Computed values

monoclinic ZrO2 (P21/c), Se on O's site, charge +1, spin 1/2, on the O site with 3 Zr at a mean 2.09 Å, about C1 symmetry, nucleus: Zr with 6 O at 2.05 to 2.28 Å and 1 Se at 2.54 Å, 2.54 Å from the atom with the most spin
functional: DD-PBE0 on HSE06 geometries
remark: this charge is never the stable one; the isotropic part is numerically unsure by about 3 MHz; the isotropic part lacks core polarization
⁹¹Zr Fermi contact term A_iso: -14.8 MHz